Computed values

bare Si0.5Ge0.5(100), with buckled dimers (p(2×2)), etch step COF2(g) → COF (on 1 Ge and 1 Si) + F (on 1 Si) (COF2 breaking its C-F bond), 1.22 nm² cell; rev-vdW-DF2//r2SCAN+rVV10 (remark: not checked against measurements; one random arrangement of the alloy; the path starts from an adduct; the saddle covers only a later part of the step; the saddle covers only part of the step); Ea (reverse) 1.78 eV
the aqueous cleavage of the Sn-O bond of Sn(OH)3-OSn(OH)2CH3 (a cluster model of a tin-oxo resist) by HCl, 3 further explicit waters, etchant at 1 mol/L, its parts already together, a path on which the metal first binds the new group; ωB97M-V/SMD//B3LYP-D4 (remark: this method missed its lab check; the metal has fewer neighbors than in many solids, so may react far more easily than its film; the metal may hold too few waters; ωB97M-V's barriers on metals are below measured ones; forms with a further bridge, which can be much lower, were left out); ΔE‡_elec(gas) contribution to ΔG‡ (25 °C) -1.0 kJ/mol; continuum solvation contribution to ΔG‡ at 25 °C 30.7 kJ/mol; ZPE contribution to ΔG‡ at 25 °C 1.9 kJ/mol; thermal enthalpy contribution to the Gibbs free energy of activation at 25 °C -4.6 kJ/mol; −TΔ‡S (25 °C) 8.4 kJ/mol
fluorinated anatase TiO2(101), with 10.3 F per nm², reaction Ti* + F* + HCOOH(g) → Ti(HCOO)* + HF(g) at a top Ti atom (originally bonded to 4 O and 2 F), 1.16 nm² slab cell; HSE06-D3(BJ)//r2SCAN+rVV10 (remark: not checked against measurements); ΔE_rxn for the ligand-uptake step 0.40 eV
4H-SiC (space group P63mc), pair made of Al on the Si site and a Si vacancy, on a hexagonal Si lattice site and a quasi-cubic Si lattice site, respectively, total spin moment 2 μB in the -1 charge state and 3 μB in the -2 charge state; HISS (remark: the same atoms are lower as another defect; the spin is unsure; may be a broken-symmetry spin state; the pair isn't bound at some charges; such values missed their lab check); vertical emission energy for radiative capture of an electron by the defect in charge state -1 1.25 eV; vertical optical ionization energy, electron to the conduction band, initial charge state -2 1.77 eV; vertical transition energy for radiative hole capture, initial charge state -2 1.91 eV; vertical photoionization energy for hole emission from charge state -1 2.44 eV
intermediate of the gas-phase protolysis Pt(CH3)2(cod) + PH3 → Pt(CH3)(PH2)(cod) + CH4, singlet, whose only reacting bonds are the old Pt-C and the new Pt-P; cod: 1,5-cyclooctadiene; ωB97X-D3(BJ); r(H–C) for the bond made in the reaction 2.45 Å; MBO of the H–C bond that forms in the reaction 0.04
amorphous SiO2 with 4.1 F per nm², Mo atom (in C8H24MoN4; bonded to 4 N, and to 2 O of the surface) of reacted Mo(NMe2)4 (inserted into a surface Si-O bond), coverage 0.69 per nm²; HSE06 ΔSCF on r2SCAN+rVV10 geometries (remark: its lab check passed, but had no case like this; one small patch, and a learned potential made the glass; the surface is metastable, as it has a lower form; its calibration, in a metal, may not carry over; other products may be lower; less sure for a transition metal in a compound); Mo 3d5/2 binding energy (referenced to the vacuum level of the adsorbate-free surface, calibrated to one measured line) 234.66 eV
Rh(C2H4)2Cp adsorbed on Rh(100); rev-vdW-DF2 (remark: an adsorbate's ring lies on the surface, and has nearly left its metal; some starts fell apart, so it may be short-lived); change in zero-point energy upon adsorption -0.18 eV; q_Bader(ads) -0.30 e; ΔΦ upon adsorption (1 adsorbate per 1.82 nm²) -0.84 eV; highest-frequency harmonic mode of the adsorbate 3100 cm^-1
*CH3CCH → *CH3CC + *H on the Co/Si-terminated CoSi2(110) facet; optB88-vdW//rev-vdW-DF2 (remark: the same calculation in rev-vdW-DF2 missed its lab check); intrinsic activation energy of the surface step, from the adsorbed reactant 1.83 eV; ETS − E(gas-phase reactant) -0.61 eV
hexagonal GeO2, pair made of Al on the Ge site and N on the O site, charge +1, spin 1/2, about C1 symmetry, nucleus: Ge with 3 O at 1.72 to 1.77 Å and 1 N at 1.92 Å, 1.92 Å from the atom with the most spin; r2SCAN on HSE06 geometries; CQ(⁷³Ge) 28.6 MHz; Voronoi spin population of the atom 0.003 electrons
Si(100)-(2×1), with one NH2 and one H on each dimer, and every NH2 on the same side of the row, C atom (in C5H2F6O2; bonded to O and 2 C, and to Si of the surface) of reacted hexafluoroacetylacetone (enol) (inserted into a surface Si-Si bond), coverage 0.85 per nm²; r2SCAN ΔSCF on r2SCAN+rVV10 geometries (remark: not checked against measurements; other products may be lower); C 1s core-level shift vs. gas-phase hexafluoroacetylacetone (reference C bonded to O and 2 C, 1.23, 1.43 and 1.54 Å from its non-H neighbours) -3.42 eV; initial-state part of the C 1s shift (relative to C bonded to O and 2 C in gaseous Hhfac, 1.23, 1.43 and 1.54 Å from its heavy neighbours) -1.28 eV; final-state (screening) part of the C 1s shift (relative to C bonded to O and 2 C in gaseous Hhfac, 1.23, 1.43 and 1.54 Å from its heavy neighbours) -2.14 eV
single interstitial Zr atom in a-InGaZnO4, charge state q = +4, electron chemical potential at midgap, average over the cells' most stable sites; DD-PBE0 on r2SCAN geometries (remark: not checked against measurements; a learned potential made the glass); dissolution energy with respect to a free Zr atom -15.50 eV
gaseous ZnEt2(OMe2), name: (dimethyl ether)diethylzinc; G0W0@ωB97X-D3(BJ)//ωB97X-D3(BJ) (remark: not checked against measurements); ionization energy of occupied level 20, counted from the highest, degenerate levels grouped 21.8 eV; ionization energy of occupied level 21, counted from the highest, degenerate levels grouped 23.2 eV; ionization energy of occupied level 22, counted from the highest, degenerate levels grouped 24.1 eV; ionization energy of occupied level 23, counted from the highest, degenerate levels grouped 32.6 eV